Computed values

According to HSE06 ΔSCF on r2SCAN geometries, the nearest metal to an H on metal at an O vacancy holding one H (charge +1) in non-crystalline In-Ga oxide of metal composition In:Ga = 2:1 (remark: not checked against measurements; a learned potential made the glass; without the cell's charged background, about 0.2 eV higher per unit of positive charge; some sites include a lasting rearrangement of the glass) has an In 3d core-level shift (CLS) averaged over 4 In sites and referenced to the mean In binding energy in the defect-free film of 0.08 eV, an In 3d XPS binding-energy shift from the element's average in the defect-free film (lowest of 4 sites occupied by In) of -0.35 eV and an In 3d binding energy minus its mean over In atoms in the defect-free film, highest of 4 sites where the atom in question is In of 0.47 eV.
At the HSE level, O replacing S neighboring W replacing Mo (OS–WMo) in 2H-MoS₂ (space group No. 194) (2H polytype, at the measured lattice, charge 0, Cs symmetry, local vibrational mode: the 2nd highest of 3) (remark: may lie within the host's longitudinal optical band) shows a harmonic vibrational wavenumber of 504 cm^-1.
At the r2SCAN+rVV10 on r2SCAN geometries level, an extra Ru atom in amorphous MgSiO3 (charge +4, Fermi level at mid-gap, mean over cells' lowest sites) (remark: not checked against measurements; a learned potential made the glass) shows a dissolution energy relative to bulk Ru of 7.16 eV and a dissolution energy with respect to a free Ru atom of 0.49 eV.
According to HSE06 on r2SCAN geometries, an O atom (bonded to 1 In and 2 Zn; 3.81 Å from the defect) at interstitial H (charge +1; as a hydroxyl; nearest metals Ga at 2.3 Å, In at 2.7 Å, In at 2.8 Å, Ga at 2.8 Å and In at 3.0 Å) in InGaZnO₄ in the amorphous state (remark: such values missed their lab check; a learned potential made the glass) has a nuclear quadrupole coupling constant C_Q of ¹⁷O of 5.22 MHz.